Relaxed structures from a DFT study of the reaction O-H* + AlH3(NEtMe2) → O-AlH2(NEtMe2)* + H2 (first ligand exchange) on α-cristobalite SiO2(101) with 4.9 single silanols per nm²

They can include metastable forms, forms that only their symmetry keeps from distorting, and reference structures, such as a clean host or a free molecule. Many lattices were held, and may come from another functional. Learned potentials proposed many of the starting structures, and made any amorphous part.

A slab (1 Al, 4 C, 28 H, 1 N, 64 O and 32 Si atoms), relaxed in r2SCAN+rVV10 with the first 40 atoms held:
130
Lattice="12.8567 0 0 -2.0524 12.6918 0 0 0 27.5" pbc="T T F"
H 7.08 2.814 6
H 3.353 5.987 6
H -0.375 9.16 6
H 8.755 12.333 6
H 1.73 0.184 6.474
H 10.859 3.357 6.474
H 7.132 6.53 6.474
H 3.405 9.703 6.474
O 5.86 1.102 7.332
O 2.133 4.275 7.332
O 11.262 7.448 7.332
O 7.535 10.621 7.332
Si 6.589 2.542 7.355
Si 2.862 5.715 7.355
Si -0.866 8.888 7.355
Si 8.264 12.061 7.355
Si 2.254 0.295 7.843
O 9.267 0.518 7.773
Si 11.383 3.467 7.843
O 5.539 3.691 7.773
Si 7.656 6.64 7.843
O 1.812 6.864 7.773
Si 3.929 9.813 7.843
O 10.941 10.037 7.773
O 0 2.816 7.898
O 9.129 5.989 7.898
O 5.402 9.162 7.898
O 1.675 12.335 7.898
Si 5.232 0.017 8.345
O 2.383 1.84 8.29
Si 1.505 3.19 8.345
O 11.512 5.013 8.29
Si 10.634 6.363 8.345
O 7.785 8.186 8.29
Si 6.907 9.536 8.345
O 4.058 11.358 8.29
O 7.806 2.577 8.414
O 4.078 5.75 8.414
O 0.351 8.923 8.414
O 9.481 12.096 8.414
Si 10.776 11.238 8.847
Si 9.109 1.72 8.854
O 10.409 2.678 8.864
Si 5.377 4.892 8.856
O 6.682 5.846 8.865
Si 1.649 8.065 8.851
O 2.955 9.017 8.867
O -0.774 12.189 8.868
O 5.242 0.645 9.836
O 1.53 3.841 9.817
O 10.682 7.008 9.821
O 6.927 10.163 9.833
O 1.438 7.475 10.341
O 10.531 10.66 10.335
O 8.949 1.153 10.359
O 5.184 4.324 10.358
O 0.143 2.11 11.223
O 9.225 5.316 11.197
O 1.776 11.644 11.248
Si 4.611 0.37 11.3
Si 0.883 3.553 11.259
Si 10.007 6.734 11.252
O 5.499 8.487 11.261
Si 6.284 9.906 11.289
O -0.173 4.723 11.616
O 8.98 7.929 11.592
O 3.592 1.569 11.682
O 5.274 11.109 11.654
Si 11.071 10.822 11.849
Si 9.428 1.364 11.894
Si 5.673 4.515 11.892
Si 1.932 7.666 11.871
O -0.32 10.173 11.985
O 7.155 3.911 12.108
O 3.406 7.042 12.074
O 10.904 0.758 12.153
O 9.544 2.931 12.28
O 5.788 6.076 12.297
O 2.048 9.219 12.28
O -1.653 12.377 12.279
O 5.787 0.381 12.409
Si 12.464 1.091 12.373
O 2.053 3.601 12.369
Si 8.696 4.3 12.351
O 11.16 6.741 12.39
Si 4.935 7.447 12.376
O 7.458 9.906 12.405
Si 1.203 10.601 12.359
Si -0.38 5.869 12.742
O 8.375 0.591 12.836
Si 3.358 2.733 12.786
O 0.896 6.857 12.823
Si 8.775 9.039 12.755
O 10.05 10.037 12.839
Si 5.077 12.25 12.795
O 4.646 3.712 12.851
O -0.121 1.779 13.831
O 8.905 5.036 13.799
O 5.053 8.132 13.85
O 1.312 11.253 13.799
H 0.817 1.846 14.082
O 2.916 2.132 14.228
H 9.804 4.979 14.155
O -0.723 5.176 14.181
H 8.669 7.342 14.198
H 5.942 8.205 14.221
O 8.509 8.295 14.18
H -0.363 4.294 14.333
O 4.942 11.604 14.272
H 4.624 10.699 14.358
H 3.44 1.469 14.719
H -0.873 9.876 14.712
H -1.083 12.149 14.838
H 1.198 8.623 15.335
H -0.248 7.629 15.508
Al 1.716 11.461 15.46
H 3.898 0.331 15.834
C -0.636 9.708 15.765
C 0.273 8.505 15.903
C -1.023 12.075 15.924
H 2.767 10.463 16.11
H 1.381 0.331 16.332
H 11.268 9.541 16.286
N -0.069 10.996 16.284
H 10.839 11.849 16.325
H 0.534 8.288 16.941
C 0.081 10.951 17.754
H 0.791 10.173 18.03
H 0.462 11.913 18.102
H -0.888 10.754 18.228

A slab (1 Al, 4 C, 28 H, 1 N, 64 O and 32 Si atoms), relaxed in r2SCAN+rVV10 with the first 40 atoms held:
130
Lattice="12.8567 0 0 -2.0524 12.6918 0 0 0 27.5" pbc="T T F"
H 7.08 2.814 6
H 3.353 5.987 6
H -0.375 9.16 6
H 8.755 12.333 6
H 1.73 0.184 6.474
H 10.859 3.357 6.474
H 7.132 6.53 6.474
H 3.405 9.703 6.474
O 5.86 1.102 7.332
O 2.133 4.275 7.332
O 11.262 7.448 7.332
O 7.535 10.621 7.332
Si 6.589 2.542 7.355
Si 2.862 5.715 7.355
Si -0.866 8.888 7.355
Si 8.264 12.061 7.355
Si 2.254 0.295 7.843
O 9.267 0.518 7.773
Si 11.383 3.467 7.843
O 5.539 3.691 7.773
Si 7.656 6.64 7.843
O 1.812 6.864 7.773
Si 3.929 9.813 7.843
O 10.941 10.037 7.773
O 0 2.816 7.898
O 9.129 5.989 7.898
O 5.402 9.162 7.898
O 1.675 12.335 7.898
Si 5.232 0.017 8.345
O 2.383 1.84 8.29
Si 1.505 3.19 8.345
O 11.512 5.013 8.29
Si 10.634 6.363 8.345
O 7.785 8.186 8.29
Si 6.907 9.536 8.345
O 4.058 11.358 8.29
O 7.806 2.577 8.414
O 4.078 5.75 8.414
O 0.351 8.923 8.414
O 9.481 12.096 8.414
Si 10.773 11.237 8.845
Si 9.104 1.719 8.852
O 10.409 2.673 8.865
Si 5.381 4.894 8.85
O 6.682 5.85 8.865
Si 1.65 8.067 8.856
O 2.956 9.017 8.866
O -0.775 12.187 8.869
O 5.259 0.635 9.838
O 1.535 3.795 9.842
O 10.689 7.009 9.821
O 6.944 10.17 9.827
O 8.895 1.154 10.348
O 10.5 10.64 10.318
O 5.202 4.329 10.353
O 1.455 7.51 10.363
O 9.286 5.278 11.196
O 5.492 8.494 11.228
O 1.768 11.655 11.248
Si 4.621 0.37 11.3
O 0.098 2.127 11.292
Si 0.905 3.53 11.302
Si 10.03 6.714 11.256
Si 6.286 9.907 11.27
O -0.103 4.75 11.644
O 8.972 7.882 11.603
O 5.274 11.109 11.622
O 3.622 1.589 11.66
Si 11.052 10.797 11.825
Si 9.416 1.327 11.872
Si 5.707 4.535 11.878
Si 1.937 7.714 11.898
O -0.336 10.141 11.918
O 10.88 0.675 12.038
O 7.187 3.932 12.098
O 3.41 7.09 12.117
O -1.662 12.349 12.249
O 9.559 2.887 12.285
O 5.803 6.098 12.281
O 2.037 9.265 12.334
O 5.787 0.365 12.423
Si 12.418 1.041 12.376
O 2.07 3.543 12.424
Si 8.738 4.272 12.35
O 11.182 6.741 12.394
Si 4.953 7.468 12.366
O 7.45 9.883 12.396
Si 1.153 10.632 12.353
Si 8.765 9.012 12.745
O 8.371 0.568 12.839
Si 3.419 2.729 12.795
O 4.681 3.742 12.837
Si -0.349 5.888 12.764
O 10.044 10.002 12.821
Si 5.077 12.225 12.787
O 0.905 6.906 12.858
O 8.951 5.006 13.798
O 5.127 8.17 13.834
O 1.167 11.313 13.784
O -0.244 1.676 13.857
H 9.851 4.95 14.153
O -0.692 5.195 14.202
H 8.675 7.336 14.211
H 6.035 8.225 14.165
O 8.478 8.283 14.177
H 4.743 10.57 14.23
O 4.953 11.511 14.236
O 3.171 2.085 14.264
H -0.285 4.338 14.38
H 0.286 1.134 14.47
H -0.936 9.38 14.583
H 3.92 1.762 14.775
H 1.254 8.891 14.917
Al 0.553 11.911 15.28
H -0.931 12.531 15.273
C -1.064 9.567 15.65
H 10.972 10.271 15.788
H 2.937 10.524 15.858
C 1.276 9.133 15.982
H 3.38 8.829 16.08
H -1.298 8.621 16.152
N 0.189 10.138 16.205
H 1.628 12.668 16.182
C 2.662 9.6 16.372
H 0.996 8.222 16.53
H 2.767 9.761 17.447
C -0.001 10.398 17.647
H -0.822 11.107 17.774
H 0.905 10.831 18.068
H -0.246 9.467 18.171

A slab (1 Al, 4 C, 28 H, 1 N, 64 O and 32 Si atoms), relaxed in r2SCAN+rVV10 with the first 40 atoms held:
130
Lattice="12.8567 0 0 -2.0524 12.6918 0 0 0 27.5" pbc="T T F"
H 7.08 2.814 6
H 3.353 5.987 6
H -0.375 9.16 6
H 8.755 12.333 6
H 1.73 0.184 6.474
H 10.859 3.357 6.474
H 7.132 6.53 6.474
H 3.405 9.703 6.474
O 5.86 1.102 7.332
O 2.133 4.275 7.332
O 11.262 7.448 7.332
O 7.535 10.621 7.332
Si 6.589 2.542 7.355
Si 2.862 5.715 7.355
Si -0.866 8.888 7.355
Si 8.264 12.061 7.355
Si 2.254 0.295 7.843
O 9.267 0.518 7.773
Si 11.383 3.467 7.843
O 5.539 3.691 7.773
Si 7.656 6.64 7.843
O 1.812 6.864 7.773
Si 3.929 9.813 7.843
O 10.941 10.037 7.773
O 0 2.816 7.898
O 9.129 5.989 7.898
O 5.402 9.162 7.898
O 1.675 12.335 7.898
Si 5.232 0.017 8.345
O 2.383 1.84 8.29
Si 1.505 3.19 8.345
O 11.512 5.013 8.29
Si 10.634 6.363 8.345
O 7.785 8.186 8.29
Si 6.907 9.536 8.345
O 4.058 11.358 8.29
O 7.806 2.577 8.414
O 4.078 5.75 8.414
O 0.351 8.923 8.414
O 9.481 12.096 8.414
Si 10.773 11.237 8.844
Si 9.105 1.72 8.851
O 10.409 2.674 8.865
Si 5.38 4.894 8.851
O 6.683 5.849 8.866
Si 1.65 8.067 8.855
O 2.957 9.017 8.866
O -0.775 12.187 8.87
O 5.266 0.645 9.834
O 1.536 3.791 9.845
O 10.692 7.007 9.822
O 6.941 10.166 9.829
O 8.898 1.154 10.348
O 10.497 10.638 10.317
O 5.2 4.328 10.353
O 1.45 7.508 10.361
O 9.293 5.272 11.194
O 5.507 8.485 11.244
O 1.786 11.645 11.218
Si 4.628 0.365 11.292
O 0.105 2.122 11.301
Si 0.913 3.523 11.308
Si 10.034 6.709 11.257
Si 6.295 9.902 11.279
O 8.975 7.874 11.608
O 5.28 11.1 11.637
O 3.62 1.574 11.662
O -0.094 4.743 11.656
Si 11.061 10.789 11.821
Si 9.423 1.324 11.871
Si 5.709 4.524 11.878
Si 1.941 7.71 11.892
O -0.323 10.14 11.894
O 10.886 0.669 12.035
O 7.192 3.923 12.088
O 3.412 7.079 12.1
O -1.655 12.34 12.249
O 9.568 2.883 12.286
Si 8.741 4.266 12.346
O 5.802 6.086 12.289
O 2.046 9.261 12.328
Si 1.165 10.631 12.327
O 5.792 0.36 12.416
Si 12.424 1.03 12.377
O 2.078 3.532 12.431
O 11.187 6.735 12.395
Si 4.952 7.457 12.372
O 7.466 9.884 12.396
Si 8.777 9.007 12.749
O 8.379 0.568 12.839
Si 3.424 2.712 12.799
O 4.69 3.722 12.837
Si -0.342 5.887 12.769
O 10.063 9.989 12.821
Si 5.084 12.227 12.791
O 0.909 6.91 12.859
O 8.945 5.001 13.795
O 5.096 8.148 13.845
O 1.187 11.327 13.751
O -0.241 1.657 13.863
H 9.842 4.945 14.157
O -0.677 5.207 14.215
H 8.674 7.332 14.213
H 5.998 8.241 14.181
O 8.493 8.282 14.182
O 3.181 2.068 14.269
H 4.634 10.634 14.271
O 4.969 11.537 14.252
H -0.278 4.346 14.392
H -0.345 9.031 14.391
H 0.27 1.101 14.479
H 3.936 1.727 14.76
H 1.934 9.29 15.068
H 11.231 9.868 15.293
Al 0.556 11.837 15.273
H -0.95 12.404 15.276
C -0.723 9.263 15.388
H -0.97 8.329 15.902
C 1.625 9.323 16.116
N 0.302 10.026 16.141
H 0.998 7.237 16.159
H 1.623 12.561 16.214
H 2.665 7.538 16.626
H 2.328 9.978 16.643
C 1.647 7.925 16.706
C -0.169 10.25 17.524
H -1.076 10.857 17.491
H 1.371 7.908 17.763
H -0.397 9.303 18.021
H 0.6 10.785 18.084

A slab (1 Al, 4 C, 28 H, 1 N, 64 O and 32 Si atoms), relaxed in r2SCAN+rVV10 with the first 40 atoms held:
130
Lattice="12.8567 0 0 -2.0524 12.6918 0 0 0 27.5" pbc="T T F"
H 7.08 2.814 6
H 3.353 5.987 6
H -0.375 9.16 6
H 8.755 12.333 6
H 1.73 0.184 6.474
H 10.859 3.357 6.474
H 7.132 6.53 6.474
H 3.405 9.703 6.474
O 5.86 1.102 7.332
O 2.133 4.275 7.332
O 11.262 7.448 7.332
O 7.535 10.621 7.332
Si 6.589 2.542 7.355
Si 2.862 5.715 7.355
Si -0.866 8.888 7.355
Si 8.264 12.061 7.355
Si 2.254 0.294 7.843
O 9.266 0.518 7.774
Si 11.383 3.467 7.843
O 5.539 3.691 7.774
Si 7.656 6.64 7.843
O 1.812 6.864 7.774
Si 3.929 9.813 7.843
O 10.942 10.037 7.774
O 0 2.816 7.898
O 9.129 5.989 7.898
O 5.402 9.162 7.898
O 1.675 12.335 7.898
Si 5.232 0.017 8.345
O 2.383 1.84 8.29
Si 1.505 3.19 8.345
O 11.512 5.013 8.29
Si 10.634 6.363 8.345
O 7.785 8.186 8.29
Si 6.907 9.536 8.345
O 4.058 11.358 8.29
O 7.806 2.577 8.414
O 4.078 5.75 8.414
O 0.351 8.923 8.414
O 9.48 12.096 8.414
Si 5.38 4.893 8.848
Si 10.774 11.238 8.848
Si 9.107 1.72 8.851
O 10.41 2.675 8.865
O 6.681 5.851 8.866
Si 1.649 8.065 8.851
O 2.955 9.018 8.869
O -0.773 12.187 8.87
O 5.259 0.653 9.828
O 1.548 3.806 9.838
O 10.694 7.014 9.818
O 6.906 10.162 9.839
O 5.203 4.302 10.341
O 1.446 7.473 10.342
O 10.511 10.663 10.333
O 8.925 1.148 10.35
O 9.278 5.291 11.185
O 1.831 11.635 11.245
Si 4.631 0.377 11.288
O 0.159 2.087 11.262
Si 0.919 3.517 11.291
Si 10.039 6.719 11.254
O 5.516 8.508 11.323
Si 6.309 9.92 11.32
O -0.12 4.705 11.644
O 8.995 7.892 11.614
O 3.598 1.567 11.657
O 5.317 11.121 11.735
Si 11.094 10.794 11.835
Si 9.455 1.342 11.869
Si 5.724 4.507 11.859
Si 1.957 7.658 11.866
O -0.29 10.148 11.881
O 10.919 0.695 12.063
O 7.203 3.896 12.077
O 3.427 7.023 12.06
O 5.83 6.069 12.245
O 9.6 2.906 12.261
Si 8.746 4.272 12.333
O 2.065 9.211 12.287
Si 1.207 10.59 12.326
O -1.622 12.342 12.291
O 5.809 0.435 12.395
Si 12.463 1.037 12.373
O 2.077 3.545 12.422
O 11.199 6.724 12.383
Si 4.956 7.421 12.389
O 7.514 9.911 12.403
O 8.412 0.6 12.846
Si 3.423 2.721 12.782
O 4.699 3.713 12.823
Si -0.344 5.859 12.755
O 0.93 6.853 12.836
Si 8.811 9.019 12.764
O 10.107 9.988 12.837
Si 5.083 12.297 12.824
O -0.215 1.71 13.849
O 8.942 4.997 13.787
O 1.239 11.241 13.768
O 5.035 8 13.905
H 9.842 4.956 14.143
O -0.689 5.179 14.199
H 8.665 7.337 14.215
H 5.898 8.296 14.22
O 8.528 8.293 14.194
H 0.566 1.442 14.349
O 3.167 2.09 14.26
O 4.85 11.681 14.305
H -0.317 4.303 14.36
H 3.929 1.73 14.732
H 0.187 8.352 14.796
H 2.265 8.932 14.775
H 4.111 12.078 14.797
H -0.742 9.855 14.957
Al 1.305 11.788 15.386
C -0.376 8.977 15.492
H 3.58 9.836 15.518
H 2.648 12.676 15.622
C 2.674 9.264 15.725
H -1.25 8.405 15.812
H -0.029 12.342 16.058
H 2.925 8.395 16.343
N 1.689 10.12 16.436
C 0.43 9.355 16.719
H 0.718 8.459 17.285
H -0.171 9.989 17.376
H 3.223 11.041 17.554
C 2.272 10.539 17.731
H 1.589 11.227 18.233
H 2.437 9.663 18.368

A slab (1 Al, 4 C, 28 H, 1 N, 64 O and 32 Si atoms), relaxed in r2SCAN+rVV10 with the first 40 atoms held:
130
Lattice="12.8567 0 0 -2.0524 12.6918 0 0 0 27.5" pbc="T T F"
H 7.08 2.814 6
H 3.353 5.987 6
H -0.375 9.16 6
H 8.755 12.333 6
H 1.73 0.184 6.474
H 10.859 3.357 6.474
H 7.132 6.53 6.474
H 3.405 9.703 6.474
O 5.86 1.102 7.332
O 2.133 4.275 7.332
O 11.262 7.448 7.332
O 7.535 10.621 7.332
Si 6.589 2.542 7.355
Si 2.862 5.715 7.355
Si -0.866 8.888 7.355
Si 8.264 12.061 7.355
Si 2.254 0.294 7.843
O 9.266 0.518 7.774
Si 11.383 3.467 7.843
O 5.539 3.691 7.774
Si 7.656 6.64 7.843
O 1.812 6.864 7.774
Si 3.929 9.813 7.843
O 10.942 10.037 7.774
O 0 2.816 7.898
O 9.129 5.989 7.898
O 5.402 9.162 7.898
O 1.675 12.335 7.898
Si 5.232 0.017 8.345
O 2.383 1.84 8.29
Si 1.505 3.19 8.345
O 11.512 5.013 8.29
Si 10.634 6.363 8.345
O 7.785 8.186 8.29
Si 6.907 9.536 8.345
O 4.058 11.358 8.29
O 7.806 2.577 8.414
O 4.078 5.75 8.414
O 0.351 8.923 8.414
O 9.48 12.096 8.414
Si 1.647 8.065 8.847
Si 10.777 11.24 8.847
Si 9.107 1.718 8.855
O 10.408 2.676 8.865
Si 5.377 4.894 8.858
O 6.682 5.846 8.867
O 2.955 9.015 8.869
O -0.772 12.19 8.867
O 5.255 0.645 9.842
O 1.54 3.848 9.812
O 10.654 6.994 9.833
O 6.97 10.149 9.83
O 1.411 7.476 10.333
O 10.544 10.671 10.339
O 8.933 1.137 10.353
O 5.174 4.348 10.367
O 0.131 2.126 11.204
Si 0.883 3.56 11.248
O 1.806 11.635 11.24
Si 4.633 0.364 11.307
O 9.232 5.327 11.275
Si 10.011 6.746 11.29
O 5.495 8.506 11.273
Si 6.314 9.906 11.277
O -0.161 4.741 11.6
O 5.315 11.136 11.572
O 3.611 1.554 11.707
O 9.001 7.951 11.651
Si 1.936 7.652 11.85
Si 11.098 10.853 11.847
Si 9.427 1.34 11.885
Si 5.668 4.531 11.902
O 3.41 7.02 12.007
O -0.297 10.186 11.972
O 10.91 0.74 12.113
O 7.14 3.905 12.095
O 9.526 2.905 12.267
O 5.772 6.085 12.343
O 2.062 9.204 12.279
Si 1.227 10.597 12.346
O -1.615 12.411 12.257
O 5.796 0.353 12.438
Si 12.461 1.101 12.354
O 2.056 3.601 12.355
Si 8.68 4.276 12.386
O 11.189 6.751 12.405
Si 4.923 7.459 12.376
O 7.465 9.908 12.411
Si -0.361 5.864 12.749
O 8.392 0.547 12.841
Si 3.357 2.741 12.78
O 0.916 6.861 12.836
Si 8.811 9.091 12.793
O 10.083 10.088 12.846
Si 5.094 12.207 12.765
O 4.64 3.719 12.856
O -0.169 1.814 13.806
O 1.355 11.243 13.791
O 8.818 4.919 13.872
O 5.065 8.104 13.862
H 5.023 9.067 13.96
H 0.742 1.792 14.142
O 4.961 11.337 14.129
O 2.906 2.163 14.234
H -0.429 4.201 14.238
O -0.653 5.14 14.18
H 9.713 5.07 14.2
O 8.699 8.45 14.278
H 7.976 7.831 14.429
H -0.243 9.169 14.462
H 3.373 1.445 14.671
H 2.045 8.527 14.74
H 4.265 11.508 14.79
H 10.775 7.951 15.479
C -0.432 9.282 15.533
Al 1.548 11.335 15.495
H -1.046 10.181 15.66
C 1.9 8.537 15.82
H -0.587 7.145 15.945
H 3.096 11.364 15.945
H 1.567 7.549 16.147
C -1.164 8.064 16.061
N 0.9 9.577 16.171
H 0.639 12.468 16.158
H 2.848 8.778 16.303
H 11.403 8.175 17.108
C 0.781 9.675 17.642
H -0.02 10.371 17.895
H 1.723 10.05 18.049
H 0.572 8.697 18.082
